Computed values

RPA, on RPBE's structures predicts that the (0001) surface plane of CdI2-type rhodium ditelluride has an OH adsorption energy E_ads calculated within the random-phase approximation (RPA) of 0.84 eV.